Simulation summary

Q: What does DFT (LDA) give for a neutral Au vacancy (next to 3 P) in Sr2Au2PAs (space group P-6m2) (24-atom cell, from the pure elements) (remark: doubtful: it includes the strain energy of another functional's geometry)?
A: The E$_{form}$ is 1.20 eV.

Q: What does r²SCAN+rVV10 give for a Vac$_{\mathrm{Si}}$[0] center (next to 2 Si, 4 Ta and 2 Ti) in TiTa$_2$VSi$_8$ (space group No. 5) (36-site supercell, all Δμ = 0 relative to the elemental phases) (remark: doubtful: it includes the strain energy of another functional's geometry)?
A: The E$_{form}$ is -0.35 eV.